According to ωB97M-V//ωB97X-D3(BJ), gaseous SbCl3(NHMe2) (name: trichloro(dimethylamine)antimony) (remark: not checked against measurements) has a vertical ionisation energy (VIE) of 9.30 eV, an ionization energy (adiabatic, cation in loosely held pieces) of 8.13 eV, a vertical electron affinity of 0.08 eV, an adiabatic electron affinity of 1.57 eV and a vertical detachment energy of the anion of 3.52 eV.
At the r2SCAN meta-GGA level, an In atom (bonded to 6 O; 2.47 Å from the defect) at an O vacancy (charge 0; the missing O was bonded to 4 In; nearest metals In at 1.8 Å, In at 1.9 Å, In at 2.4 Å, In at 2.5 Å and Ga at 3.5 Å) in amorphous In-Ga oxide (In:Ga = 2:1) (remark: such values missed their lab check, which had only other elements; a learned potential made the glass) shows a C_Q(¹¹⁵In) of 258 MHz and an EFG asymmetry parameter η of 0.32.
At the detailed balance with unit sticking on r2SCAN+rVV10//rev-vdW-DF2 level, AlCpI2 adsorbed on Al-terminated NiAl(100) (remark: the same calculation in rev-vdW-DF2 missed its lab check on binding energies; an adsorbate's ring lies on the surface, and has nearly left its metal) shows a log10 of the thermal desorption rate constant k_des in s⁻¹ at 200 °C of -17.7, a log10 of the thermal desorption rate constant k_des in s⁻¹ at 300 °C of -11.2 and a log10 of the thermal desorption rate constant k_des in s⁻¹ at 400 °C of -6.7.
According to r2SCAN meta-GGA, a Zn atom (bonded to 3 O; to 4 O without the defect; 2.68 Å from the defect) at an O vacancy holding two H (charge +2; as one H on metal and a hydroxyl; the missing O was bonded to 4 Zn; nearest metals Zn at 1.9 Å, Zn at 2.0 Å, Zn at 2.4 Å, Zn at 2.7 Å and Zn at 3.5 Å) in amorphous Ga-Zn oxide (Ga:Zn = 1:5) (remark: not checked against measurements; a learned potential made the glass; without the cell's charged background, about 0.2 eV higher per unit of positive charge; with the core hole its sign may differ) has an initial-state Zn 1s core-level shift (CLS) from the mean Zn binding energy in the defect-free film of 0.78 eV and a Zn 1s binding energy shift without final-state effects, relative to the same atom in the absence of the defect of 0.85 eV.
According to harmonic transition-state theory on rev-vdW-DF2, the reaction Ni(iPr-dad)2* → Ni(iPr-dad)* + iPr-dad* on Al-terminated Ni2Al3(10-11) (iPr-dad: 1,4-diisopropyl-1,4-diazabutadiene) (remark: this method missed its lab check on barriers; the surface itself rearranges; the path may rise further; only an estimate, as no saddle converged) has a log₁₀(k_−1/s⁻¹), reverse step, per site with θ = 1 for each reacting adsorbate, T = 300 °C of -33.1.
At the HSE06 hybrid DFT level, La on Al's site next to La on Al's site in α-Al2O3 (R-3c) (charge +1, spin 1/2, about C1 symmetry, nucleus: La with 10 O at 2.15 to 3.01 Å, part of the defect, 4.11 Å from the atom with the most spin) shows a Voronoi spin population of the atom of 0.029 electrons, a s contribution to the site's PAW-sphere spin magnetisation of 0.003 electrons, a p contribution to the site's PAW-sphere spin magnetisation of 0.021 electrons, an atomic d spin population ρd (PAW sphere) of 0.006 electrons and a f-orbital spin population in the atom's PAW sphere of 0.002 electrons.
According to PBEsol ΔSCF on r2SCAN+rVV10 geometries, a surface Ga atom (bonded to 3 As, and to N of the adsorbate; 0.2 Å below the adsorbate-free surface's top heavy atom) beside intact adsorbed SiMe3(NHSiMe3) on bare GaAs(110) (coverage 0.74 per nm²) (remark: its lab check passed, but had no case like this) has a Ga 2p3/2 chemical shift referenced to the substrate's own Ga 2p3/2 line of 0.16 eV.
According to r2SCAN meta-GGA, a Ga atom (bonded to 5 O; 3.11 Å from the defect) at an O vacancy (charge +2; the missing O was bonded to 1 In and 2 Ga; nearest metals Ga at 2.4 Å, Ga at 2.6 Å, In at 2.6 Å, In at 3.0 Å and Ga at 3.1 Å) in amorphous indium-gallium oxide (1:5 In:Ga) (remark: such values missed their lab check; a learned potential made the glass; includes a lasting rearrangement of the glass) has a C_Q (e²qQ/h) of ⁷¹Ga of -12.8 MHz and an EFG asymmetry parameter η of 0.84.
According to HSE06-D3//r2SCAN+rVV10, trisilylamine adsorbed on Ge(100)-(2×1), with one Cl on each dimer atom (coverage 0.78 per nm², reacted: split into Si3NH8Cl (with Cl from the surface, unbound) and H (on Ge), 1 Si-H bond opened) (remark: not checked against measurements; other products may be lower) has a reactive adsorption energy from the gas (negative if exothermic) of -1.00 eV.
According to harmonic transition-state theory on r2SCAN+rVV10//rev-vdW-DF2, the reaction MoHCp(CO)3* → MoHCp(CO)2* + CO* on Mo(110) precovered with 11.4 O per nm² (in-plane cell area 1.75 nm²) (remark: the same calculation in rev-vdW-DF2 missed its lab check on clean surfaces' barriers; a bond is so stretched that an adsorbate may be little more than its pieces; it may split as it lands; the layer has a lower arrangement that the search missed; may be too fast, as any rise to the separated fragments isn't counted) has a log10 k_fwd (s⁻¹) at 200 °C of 7.4, a log10 k_fwd (s⁻¹) at 300 °C of 8.3 and a log10 k_fwd (s⁻¹) at 400 °C of 8.9.
At the HSE06 ΔSCF on r2SCAN+rVV10 geometries level, a surface Hf atom (bonded to 6 O, and to F of the adsorbate; 1.2 Å below the adsorbate-free surface's top heavy atom) beside intact adsorbed BF3 on bare monoclinic HfO2(001) (coverage 0.95 per nm²) (remark: its lab check passed, but had no case like this; the surface is metastable, as it has a lower form; partly dissociated, with a bond stretched by over 18%; at best metastable, as a reacted form is lower; a bond of the surface opens; less sure for a transition metal in a compound) shows a Hf 4f7/2 chemical shift referenced to the substrate's own Hf 4f7/2 line of 0.17 eV.
According to transition-state theory with Eckart tunneling on PBE0-D3(BJ)//ωB97X-D3(BJ), the vapor-phase conversion of ZrF₄ and SiH(CH₃)₃ into ZrHF₃ and SiF(CH₃)₃ by exchange of ligands (remark: not checked against measurements) has a common logarithm of the high-pressure limiting rate coefficient in cm³ molecule⁻¹ s⁻¹ at 100 °C of -25.8, a common logarithm of the high-pressure limiting rate coefficient in cm³ molecule⁻¹ s⁻¹ at 200 °C of -23.4, a common logarithm of the high-pressure limiting rate coefficient in cm³ molecule⁻¹ s⁻¹ at 300 °C of -21.8 and a common logarithm of the high-pressure limiting rate coefficient in cm³ molecule⁻¹ s⁻¹ at 400 °C of -20.7.
At the G0W0@ωB97X-D3(BJ)//ωB97X-D3(BJ) level, gaseous WOCl4(C2H4) (name: tetrachloro(ethylene)oxotungsten) (remark: not checked against measurements) shows an IE of occupied level 7, numbered from the top with degenerate levels merged of 13.7 eV, an IE of occupied level 8, numbered from the top with degenerate levels merged of 14.2 eV, an IE of occupied level 9, numbered from the top with degenerate levels merged of 14.8 eV, an IE of occupied level 10, numbered from the top with degenerate levels merged of 14.8 eV, an IE of occupied level 11, numbered from the top with degenerate levels merged of 15.2 eV and an IE of occupied level 12, numbered from the top with degenerate levels merged of 15.6 eV.
At the PBEsol on r2SCAN geometries level, one impact of a neutral 25 eV Ar atom on tetragonal α-cristobalite SiO₂(101) with single silanols (4.9 per square nanometre) and 4.9 added HCl per square nanometre (θi = 0°, b = 1.69 Å from H at +0.7 Å and 1.79 Å from O at 0 Å relative to the top, T_slab = 0 K) (remark: not checked against measurements; a longer run might end differently; one trajectory, not a mean; too near zero to tell its sign) shows a post-impact energy of the relaxed slab and all species leaving it, kinetic energy excluded, with respect to the original slab and the isolated projectile of 0.05 eV.
According to r2SCAN-D4/SMD//B3LYP-D4, the aqueous cleavage of the Zr-O bond of ZrF₃-OSi(OH)₃ (a cluster model of a silicate of Zr) by water (+3 explicit H2O, pure H2O, hydrolysis) (remark: this method missed its lab check; the metal has fewer neighbors than in many solids, so may react far more easily than its film; the metal may hold too few waters; ωB97M-V's barriers on metals are below measured ones; forms with a further bridge, which can be much lower, were left out) has a Gibbs free energy barrier at 25 °C (largest rise from the reactants or any preceding minimum) of 50.9 kJ/mol and a log10(k_Eyring/s⁻¹) per bond at 25 °C in pure water of 3.9.
At the r2SCAN with semicore states level, an O atom (bonded to 3 Ga at 1.85 to 1.89 Å) (the higher in coupling of 2 such) in amorphous Ga2O3 (defect-free, quenched sample 7) (remark: such values missed their lab check; a learned potential made the glass) shows a nuclear quadrupole coupling constant C_Q of ¹⁷O of 5.72 MHz.
At the HISS + one-dimensional multiphonon theory with HSE06 coupling level, a substitutional magnesium impurity at the silicon site next to a carbon-on-silicon antisite defect in 4H-SiC (both on k sites of Si, spin moment 1 μB in charge state -1 and 0 μB in charge state -2) (remark: from an extrapolated curve; other routes probably dominate; such values missed their lab check badly, and real capture can be far faster) shows a direct MPE hole capture cross section at 300 K (initial charge -2) of 6e-19 cm².
At the PBEsol ΔSCF on HSE06 geometries level, a C atom (bonded to 4 Si at 1.94 to 1.96 Å; 1.2 Å from the defect's centre; 0.6 Å into the 4H-SiC from the interface at the C face (000-1) of 4H-SiC) at an O vacancy (charge 0; 0.6 Å into the amorphous SiO2 from the interface at the C face (000-1) of 4H-SiC) in a stack of nitrided 4H-SiC/SiO₂ stack with (0001) and (000-1) interfaces (remark: atoms' shifts narrowly missed their lab check; one small model of the interface; a lower structure may be missing) shows a defect-induced shift in the C 1s binding energy of the same atom of -1.24 eV, a C 1s ΔBE, initial-state part (with defect minus without, same atom) of -1.03 eV and a final-state contribution to the C 1s core-level shift relative to the same atom without the defect of -0.21 eV.
According to DD-r2SCAN, a substitutional nitrogen impurity at the oxygen site next to a substitutional germanium impurity at the lanthanum site in A-type La₂O₃ (ground-state structure at each charge state q) (remark: not checked against measurements) has a (2+/0) charge transition level above the VBM of 2.42 eV, a pressure coefficient of the (+2/0) charge transition level with respect to the valence band edge of -3 meV/GPa and a pressure derivative of the (+2/0) level depth below the conduction-band minimum of 6 meV/GPa.
According to DD-RSH-CAM, a substitutional gallium impurity at the magnesium site in Mg₃CdTe₄ (P4̄3m) (atomically ordered alloy) has a Ga–Te nearest-neighbour bond length for charge 0 of 2.82 Å, a Ga dopant offset from the lattice site at q = 0 of 0.01 Å, a Ga–Te nearest-neighbour bond length for charge -1 of 2.88 Å and a Ga dopant offset from the lattice site at q = -1 of 2.00 Å.
According to r2SCAN meta-GGA, Fe at the Mo(001)/TiN(001) coincidence interface (A = 0.79 nm² per solute, coincidence lattice of 8:9 surface meshes, azimuthal rotation 45°, TiN strained by -0.7% and -0.7%) (remark: this method missed its lab check; an idealized interface, with no sites tried inside the TiN) has a free-surface minus interface segregation energy per solute atom (Rice-Wang, negative = embrittling), with the solute on the Mo fracture surface of 0.73 eV and a W_sep(segregated) − W_sep(clean), solute on the Mo free surface of 0.15 J/m2.
At the r2SCAN ΔSCF level, an added O atom (bonded to 3 W at 2.07 to 2.19 Å and 2 Hf at 2.28 to 2.78 Å; 1.3 Å outside the electrode's outer plane) at interstitial O (1.3 Å outside the electrode's outer plane) in a stack of sandwich of m-phase HfO₂(010) between tungsten (110) slabs (oxygen content raised by 5.6 atoms per nm²) (remark: atoms' shifts narrowly missed their lab check; one small model of the interface; the oxide's binding energies are probably too high) shows an O 1s CEBE (zero at EF, scale calibrated to one measured line) of 531.10 eV.
At the ωB97M-V/C-PCM//B3LYP-D4 level, Ga–O bond cleavage in the Ga silicate cluster model [Ga(OH)₃-OSi(OH)₃]⁻ by HF₂⁻ in aqueous solution (3 additional explicit water molecules, 1 M etchant, pathway in which the metal first binds the incoming group) (remark: this method missed its lab check; continuum solvation is poor at so high a charge; the metal has fewer neighbors than in many solids, so may react far more easily than its film; the metal may hold too few waters; ωB97M-V's barriers on metals are below measured ones; forms with a further bridge, which can be much lower, were left out) shows a Gibbs free energy barrier at 25 °C (largest rise from the reactants or any preceding minimum) of 39.3 kJ/mol and a log10 k (Eyring, per bond, k in s⁻¹, 25 °C, 1 M etchant) of 5.9.
According to rev-vdW-DF2, Ru(Me-amd)2(CO)2 adsorbed on Ru/Si-terminated CsCl-type RuSi(110) (Me-amd: N,N'-dimethylacetamidinate) has a maximum Ru-C bond length within the adsorbate of 2.13 Å and a maximum C-O bond length within the adsorbate of 1.19 Å.
According to LC-ωPBE-D3(BJ)/SMD//B3LYP-D4, the aqueous cleavage of the Ga-O bond of Ga(OH)2(H2O)-OZn(OH)(H2O)2 (a cluster model of an oxide of In, Ga, Zn or Sn, such as IGZO or ITO) by water (3 further explicit waters, in pure water, hydrolysis) (remark: this method missed its lab check; the change with temperature is unreliable; the metal has fewer neighbors than in many solids, so may react far more easily than its film; the metal may hold too few waters; ωB97M-V's barriers on metals are below measured ones; forms with a further bridge, which can be much lower, were left out) has a log10(k_Eyring/s⁻¹) per bond at 80 °C in pure water of 6.2 and a log10(k_Eyring/s⁻¹) per bond at 160 °C in pure water of 6.1.
According to r2SCAN meta-GGA, a substitutional silicon impurity at the yttrium site next to a substitutional fluorine impurity at the oxygen site in bixbyite Y₂O₃ (charge +2, C1 symmetry, local vibrational mode: the highest of 4, mainly a stretch of O-Si) (remark: its lab check passed, but had no case like this) has a harmonic vibrational frequency shift on substituting ³⁰Si for the defect's ²⁸Si of -10.8 1/cm and a Δω_harm (¹⁶O → ¹⁸O at an O site 1.68 Å from the defect Si) of -22.9 1/cm.
According to HSE06 on r2SCAN geometries, an O atom (bonded to 1 Ga and 3 Zn; 2.63 Å from the defect) at interstitial H (charge -1; as H on metal; nearest metals Zn at 1.7 Å, Zn at 1.7 Å, Zn at 2.6 Å, Ga at 2.7 Å and Zn at 2.7 Å) in amorphous Ga-Zn oxide (Ga:Zn = 1:2) (remark: such values missed their lab check; a learned potential made the glass; usually not the lowest form at this charge; the sign means little, as η is near 1) has a nuclear quadrupole coupling constant C_Q of ¹⁷O of -2.17 MHz.
At the ωB97M-V//ωB97X-D3(BJ) level, the gas-phase abstraction Cu(P(CH3)3)(acac) + OH → Cu(CH3C(O)CHC(CH2)O)(P(CH3)3) + H2O (acac: acetylacetonate) shows an Eckart transmission coefficient for the highest-energy transition state at 100 °C of 1, an Eckart transmission coefficient for the highest-energy transition state at 200 °C of 1, an Eckart transmission coefficient for the highest-energy transition state at 300 °C of 1 and an Eckart transmission coefficient for the highest-energy transition state at 400 °C of 1.
At the transition-state theory with Eckart tunneling on r2SCAN-D4//ωB97X-D3(BJ) level, the gas-phase reaction MoO2(acac)2 + cyclo[NHSiH2NHSiH2] → MoO(cyclo[NSiH2NHSiH2])(acac)2(OH) (second reactant: a molecular model of a silazane ring of two Si; surface modeled: silicon nitride; acac: acetylacetonate) (remark: not checked against measurements; a structure keeps a stray imaginary mode) shows a common logarithm of the high-pressure limiting rate coefficient in cm³ molecule⁻¹ s⁻¹ at 100 °C of -30.5, a common logarithm of the high-pressure limiting rate coefficient in cm³ molecule⁻¹ s⁻¹ at 200 °C of -27.7, a common logarithm of the high-pressure limiting rate coefficient in cm³ molecule⁻¹ s⁻¹ at 300 °C of -25.7 and a common logarithm of the high-pressure limiting rate coefficient in cm³ molecule⁻¹ s⁻¹ at 400 °C of -24.3.
According to PW6B95-D3(BJ)//ωB97X-D3(BJ), the pre-reactive complex for gas-phase ligand exchange between IrH₂F₄ and AlH₃ to form IrH₃F₃ and AlH₂F (S = 1/2) (remark: not checked against measurements; a species has a lower, rearranged form; strong spin-orbit coupling is left out) has a H_rel (298 K, separated reactants as zero) of -202.5 kJ/mol.
According to PBEsol + non-self-consistent spin-orbit coupling on rescaled r2SCAN geometries, a freestanding 2.86 nm (001) film of Ru₂Al₃ (I4/mmm) (slab of 20 atomic layers cleaved to leave Al 1.26 Å above the underlying Ru plane on each face) has a N(EF) of 0.232 states/(eV atom).
According to RPBE on r2SCAN geometries, a substitutional lanthanum impurity at the aluminum site in CuAl₂ (I4/mcm) (remark: not checked against measurements) has a dissolution energy of La with elemental bulk La and Al as reference states of -0.10 eV.